Computed values

Within harmonic transition-state theory on RPBE//rev-vdW-DF2, the reaction Ir(MeCp)(cod)* → Ir(cod)* + (MeCp)* on Ir(111) precovered with 3.7 NH per nm² (1.61 nm² cell, cod: 1,5-cyclooctadiene) (remark: the layer has a lower arrangement that the search missed; the barrier may be too high, as the path starts above the reactants' lowest state; the search may have missed a lower arrangement of the layer; the saddle is mainly another motion than the bond's breaking; may be too fast, as any rise to the separated fragments isn't counted) is found to have a log10 of the reactive sticking coefficient at 300 °C, neglecting site blocking by the layer of -24.5.

Within harmonic transition-state theory on r²SCAN+rVV10//rev-vdW-DF2, the dissociation of adsorbed CH3CH2I into adsorbed CH2CH2I and H on O-precovered Ru(0001) (9.8 O atoms per nm²) (periodic surface cell of 1.02 square nanometres) (remark: the same calculation in rev-vdW-DF2 missed its lab check on clean surfaces' barriers; the barrier may be too high, as the path starts above the reactants' lowest state; any barrier to entering the layer is left out) is found to have a log10 of the reactive sticking coefficient at 300 °C, neglecting site blocking by the layer of -1.6.

Within harmonic transition-state theory on optB88-vdW//rev-vdW-DF2, the reaction Ni(iPr-dad)2* → Ni(iPr-dad)* + iPr-dad* on Ni/Si-terminated NiSi(111) precovered with 3.9 Cl per nm² (1.54 nm² cell, iPr-dad: 1,4-diisopropyl-1,4-diazabutadiene) (remark: the same calculation in rev-vdW-DF2 missed its lab check on clean surfaces' barriers; the search may have missed a lower arrangement of the layer; may be too fast, as any rise to the separated fragments isn't counted) is found to have a log10 of the reactive sticking coefficient at 300 °C, neglecting site blocking by the layer of -5.1.

Mo(CO)6(a) → Mo(CO)5(a) + CO(a) on hydrogen-precovered molybdenum (321) at 10.8 H nm⁻² (periodic surface cell of 1.67 square nanometres) was studied in harmonic transition-state theory on rev-vdW-DF2 (remark: this method missed its lab check on clean surfaces' barriers; the saddle has no imaginary mode on a rigid slab; may be too fast, as any rise to the separated fragments isn't counted), where its log10 of the reactive sticking coefficient at 300 °C, neglecting site blocking by the layer equals 0.0.

Within harmonic transition-state theory on optB88-vdW//rev-vdW-DF2, the elementary step Rh(hfac)(CO)2* → Rh(hfac)(CO)* + CO* on B-precovered Rh(111) (23.5 B/nm²) (1.57 nm² cell, hfac: hexafluoroacetylacetonate) (remark: the same calculation in rev-vdW-DF2 missed its lab check on clean surfaces' barriers; the layer has a lower arrangement that the search missed; the barrier may be too high, as the path starts above the reactants' lowest state; the surface itself rearranges; the search may have missed a lower arrangement of the layer; may be too fast, as any rise to the separated fragments isn't counted) is found to have a log10 γ at 300 °C, γ = reaction probability per gas-surface collision of 0.0.

Within harmonic transition-state theory on optB88-vdW//rev-vdW-DF2, the reaction Co(tmeda)Cl2* → CoCl2* + tmeda* on Co/Si-terminated CoSi(100) precovered with 6.4 Cl per nm² (1.56 nm² cell, tmeda: tetramethylethylenediamine) (remark: the same calculation in rev-vdW-DF2 missed its lab check on clean surfaces' barriers; the barrier may be far too high, as the path may not begin at the reactant's lowest pose; any barrier to entering the layer is left out; only an estimate, as no saddle converged; may be too fast, as any rise to the separated fragments isn't counted) is found to have a log10 of the reactive sticking coefficient at 300 °C, neglecting site blocking by the layer of -2.2.

the elementary step MoBr4* → MoBr3* + Br* on the Si termination of tetragonal MoSi2(112) at 8.1 nm⁻² Cl precoverage (periodic surface cell of 1.24 square nanometres) was studied in harmonic transition-state theory on optB88-vdW//rev-vdW-DF2 (remark: the same calculation in rev-vdW-DF2 missed its lab check on clean surfaces' barriers; the layer has a lower arrangement that the search missed; the saddle has no imaginary mode on a rigid slab; the surface itself rearranges; the layer rearranges into a higher form than its reference, and a lower one may exist; may include a further rebuilding of the surface; may be too fast, as any rise to the separated fragments isn't counted), where its log10 of the reactive sticking coefficient at 300 °C, neglecting site blocking by the layer equals -15.6.